## Ti6Pd5Au [Cmmm]
r²SCAN results
states at the Fermi level per eV per atom of its element (Ti 3d): 1.13
states at the Fermi level per eV per atom of its element (Pd 4d): 0.28
states at the Fermi level per eV per atom of its element (Au 5d): 0.16

## Ti3Co2Zn [P4/mmm]
r²SCAN results
states at the Fermi level per eV per atom of its element (Ti 3d): 0.72
states at the Fermi level per eV per atom of its element (Co 3d): 0.19
states at the Fermi level per eV per atom of its element (Zn 3d): 0.013

## Ni3VSe2S2 [Cmm2]
r²SCAN results
states at the Fermi level per eV per atom of its element (Ni 3d): 0.60
states at the Fermi level per eV per atom of its element (V 3d): 0.25
states at the Fermi level per eV per atom of its element (Se 4p): 0.16
states at the Fermi level per eV per atom of its element (S 3p): 0.13

## V5Mn4Pd [P4/mmm]
r²SCAN results
states at the Fermi level per eV per atom of its element (V 3d): 0.83
states at the Fermi level per eV per atom of its element (Mn 3d): 0.37
states at the Fermi level per eV per atom of its element (Pd 4d): 0.45

## rock-salt thorium monoarsenide
r2SCAN+rVV10 results
states at the Fermi level per eV per atom of its element (Th 6d): 0.71
states at the Fermi level per eV per atom of its element (Th 5f): 0.41
states at the Fermi level per eV per atom of its element (As 4s): 0.004
states at the Fermi level per eV per atom of its element (As 4p): 0.091

## TiRu7O16 [Immm]
r²SCAN results
states at the Fermi level per eV per atom of its element (Ti 3d): 0.096
states at the Fermi level per eV per atom of its element (Ru 4d): 0.76
states at the Fermi level per eV per atom of its element (O 2p): 0.12

## Sc6Si2PSe3 [C2/m]
r²SCAN results
states at the Fermi level per eV per atom of its element (Sc 3d): 0.33
states at the Fermi level per eV per atom of its element (Si 3p): 0.11
states at the Fermi level per eV per atom of its element (P 3p): 0.039
states at the Fermi level per eV per atom of its element (Se 4p): 0.046

## Ca8RhIn2 [C2/m]
r²SCAN results
states at the Fermi level per eV per atom of its element (Ca 3d): 0.64
states at the Fermi level per eV per atom of its element (Rh 4d): 0.18
states at the Fermi level per eV per atom of its element (In 5s): 0.020
states at the Fermi level per eV per atom of its element (In 5p): 0.81

## CrFe2Co [P4/mmm]
r²SCAN results
states at the Fermi level per eV per atom of its element (Cr 3d): 0.38
states at the Fermi level per eV per atom of its element (Fe 3d): 0.66
states at the Fermi level per eV per atom of its element (Co 3d): 0.60

## WAlGe [P3212]
r²SCAN results
states at the Fermi level per eV per atom of its element (W 5d): 1.36
states at the Fermi level per eV per atom of its element (Al 3p): 0.17
states at the Fermi level per eV per atom of its element (Ge 4s): 0.026
states at the Fermi level per eV per atom of its element (Ge 4p): 0.12

## LaZn9Al2 [I41/amd]
r²SCAN results
states at the Fermi level per eV per atom of its element (La 5d): 0.41
states at the Fermi level per eV per atom of its element (La 4f): 0.14
states at the Fermi level per eV per atom of its element (Zn 3d): 0.007
states at the Fermi level per eV per atom of its element (Al 3p): 0.20

## TiVCr [I4mm]
r²SCAN results
states at the Fermi level per eV per atom of its element (Ti 3d): 0.83
states at the Fermi level per eV per atom of its element (V 3d): 0.91
states at the Fermi level per eV per atom of its element (Cr 3d): 0.54

## La8Ir2Pt3 [C2/m]
r²SCAN results
states at the Fermi level per eV per atom of its element (La 5d): 0.86
states at the Fermi level per eV per atom of its element (La 4f): 0.084
states at the Fermi level per eV per atom of its element (Ir 5d): 0.083
states at the Fermi level per eV per atom of its element (Pt 5d): 0.067

## Sc3Mn2Co7 [R-3m]
r²SCAN results
states at the Fermi level per eV per atom of its element (Sc 3d): 0.47
states at the Fermi level per eV per atom of its element (Mn 3d): 0.37
states at the Fermi level per eV per atom of its element (Co 3d): 0.84

## MnAu6Zn5 [P2/m]
r²SCAN results
states at the Fermi level per eV per atom of its element (Mn 3d): 0.39
states at the Fermi level per eV per atom of its element (Au 5d): 0.060
states at the Fermi level per eV per atom of its element (Zn 3d): 0.005

## MnNiRh3 [Pnma]
r²SCAN results
states at the Fermi level per eV per atom of its element (Mn 3d): 0.52
states at the Fermi level per eV per atom of its element (Ni 3d): 0.89
states at the Fermi level per eV per atom of its element (Rh 4d): 1.18

## Ca2Ga3Si [Pmm2]
r²SCAN results
states at the Fermi level per eV per atom of its element (Ca 3d): 0.30
states at the Fermi level per eV per atom of its element (Ga 4s): 0.008
states at the Fermi level per eV per atom of its element (Ga 4p): 0.22
states at the Fermi level per eV per atom of its element (Si 3p): 0.14

## Hf4CoNi3 [Pmm2]
r²SCAN results
states at the Fermi level per eV per atom of its element (Hf 5d): 0.82
states at the Fermi level per eV per atom of its element (Co 3d): 0.36
states at the Fermi level per eV per atom of its element (Ni 3d): 0.25

## YZn [Pnma]
r²SCAN results
states at the Fermi level per eV per atom of its element (Y 4d): 0.94
states at the Fermi level per eV per atom of its element (Zn 3d): 0.012

## Cu3MgTe4 [P-43m]
r²SCAN results
states at the Fermi level per eV per atom of its element (Cu 3d): 0.35
states at the Fermi level per eV per atom of its element (Te 5s): 0.009
states at the Fermi level per eV per atom of its element (Te 5p): 0.86

## LaPd4Cu [Cmmm]
r²SCAN results
states at the Fermi level per eV per atom of its element (La 5d): 0.28
states at the Fermi level per eV per atom of its element (La 4f): 0.032
states at the Fermi level per eV per atom of its element (Pd 4d): 0.34
states at the Fermi level per eV per atom of its element (Cu 3d): 0.11

## Pt2Ag3 [Pm]
r²SCAN results
states at the Fermi level per eV per atom of its element (Pt 5d): 0.71
states at the Fermi level per eV per atom of its element (Ag 4d): 0.061

## Ta3W2Fe [P4/mmm]
r²SCAN results
states at the Fermi level per eV per atom of its element (Ta 5d): 0.36
states at the Fermi level per eV per atom of its element (W 5d): 0.48
states at the Fermi level per eV per atom of its element (Fe 3d): 0.47

## PaFeSi [Cmcm]
r²SCAN results
states at the Fermi level per eV per atom of its element (Pa 6d): 0.24
states at the Fermi level per eV per atom of its element (Pa 5f): 0.77
states at the Fermi level per eV per atom of its element (Fe 3d): 0.59
states at the Fermi level per eV per atom of its element (Si 3p): 0.27

## RhPd5 [Cmmm]
r²SCAN results
states at the Fermi level per eV per atom of its element (Rh 4d): 1.56
states at the Fermi level per eV per atom of its element (Pd 4d): 0.97

## NbNi2B2 [Cmc21]
r²SCAN results
states at the Fermi level per eV per atom of its element (Nb 4d): 0.84
states at the Fermi level per eV per atom of its element (Ni 3d): 0.62
states at the Fermi level per eV per atom of its element (B 2p): 0.19

## BaAuGe2 [Cmcm]
r²SCAN results
states at the Fermi level per eV per atom of its element (Ba 5d): 0.36
states at the Fermi level per eV per atom of its element (Au 5d): 0.14
states at the Fermi level per eV per atom of its element (Ge 4s): 0.055
states at the Fermi level per eV per atom of its element (Ge 4p): 0.44

## Ba13Ca2 [P-1]
r²SCAN results
states at the Fermi level per eV per atom of its element (Ba 5d): 0.83
states at the Fermi level per eV per atom of its element (Ca 3d): 0.43

## SrMg2Ag2 [I4/mmm]
r²SCAN results
states at the Fermi level per eV per atom of its element (Sr 4d): 0.93
states at the Fermi level per eV per atom of its element (Ag 4d): 0.032

## NiPdCu6 [P4/mmm]
r²SCAN results
states at the Fermi level per eV per atom of its element (Ni 3d): 0.68
states at the Fermi level per eV per atom of its element (Pd 4d): 0.17
states at the Fermi level per eV per atom of its element (Cu 3d): 0.18

## Hf3RuN [Cmcm]
r²SCAN results
states at the Fermi level per eV per atom of its element (Hf 5d): 0.95
states at the Fermi level per eV per atom of its element (Ru 4d): 0.61
states at the Fermi level per eV per atom of its element (N 2p): 0.077

## Pd4Au3Ga [I4/mmm]
r²SCAN results
states at the Fermi level per eV per atom of its element (Pd 4d): 0.12
states at the Fermi level per eV per atom of its element (Au 5d): 0.062
states at the Fermi level per eV per atom of its element (Ga 4s): 0.072
states at the Fermi level per eV per atom of its element (Ga 4p): 0.19